{"formula": "amorphous In-Ga-Zn oxide (In:Ga:Zn = 1:1:2)", "case": "Ga atom (with a share of the trapped electrons; neighbours O at 1.83, 1.85 and 1.87 Å; nearest metal Ga at 2.56 Å; 1.56 Å from the defect) at an O vacancy (charge 0; the missing O was bonded to 1 In and 2 Ga; nearest metals Ga at 1.5 Å, Ga at 1.6 Å, In at 2.3 Å, Zn at 3.1 Å and Ga at 3.4 Å)", "xc": "HSE06 ΔSCF on r²SCAN geometries", "remark": "not checked against measurements; a learned potential made the glass", "XPS chemical shift ΔE_b of the Ga 2p level relative to its mean in the defect-free film [eV]": -0.37}
{"formula": "trisilylamine adsorbed on Si(100)-(2×1), with one Cl on each dimer atom", "case": "coverage 0.85 per nm², intact", "xc": "r²SCAN+rVV10", "remark": "not checked against measurements", "binding energy to the surface (negative if bound) [eV]": -0.33}